Calculations on ScGe3 (space group No. 63) with r²SCAN yield a shear modulus G of 61.2 GPa, a Young's modulus of elasticity of 149 GPa, a Poisson coefficient of 0.21, a crystal density of 5.91 g/cc, an inverse volume compressibility of 86.1 GPa and a universal anisotropy index (5G_V/GR + KV/KR − 6) of 0.11.
Calculations on UTiI6 (space group No. 12) with r²SCAN+U+rVV10 yield a μ_U of 2.24 μB and a μ_Ti of 1.52 μB.
With r²SCAN, we obtain for ScAl2Ge2 (space group P-3m1) an unscreened Drude plasma energy of 4.46 eV, a lowest unscreened intraband plasma energy over electric-field directions of 1.50 eV, a lowest plasmon energy ħω_pl of 15.84 eV, a solar absorptance αs (opaque) of 47 %, a light transmittance τv of a 10 nm layer of 24 % and an energy width ΔE of the hyperbolic window of 0.42 eV.
With r²SCAN+rVV10, we obtain for C14H10AgN5O3S2 (space group No. 13) a splitting of the top two valence bands of 0.00 eV.
Calculations on La3PtGe3 (space group No. 12) with r²SCAN yield a Bader volume averaged over La sites of 24.1 Å^3, a Bader volume averaged over Pt sites of 26.9 Å^3 and a Bader volume averaged over Ge sites of 26.0 Å^3.
Calculations on LuCu3S3 (space group No. 148) with r²SCAN yield an electron effective mass of 0.67 m_e.
With r²SCAN, we obtain for Sc5Se7 (space group No. 12) an ε2^inter(3 eV) of 10 and an ε2^inter(5 eV) of 8.2.
With r²SCAN, we obtain for CaFeIr (space group No. 74) (remark: metallic, and in good metals electrons carry most of the heat) a ratio of bulk to shear moduli (K/G) of 2.33, a speed of longitudinal sound waves of 4.51 km s⁻¹, a shear wave velocity of 2.35 km s⁻¹, an average sound velocity of 2.63 km s⁻¹, a Debye temperature θD of 303 K and a minimum phonon thermal conductivity of 0.76 W/m·K.